Computed values

Sc2(HPO3)3 (space group Pnma); r²SCAN; formation energy -2.35 eV/atom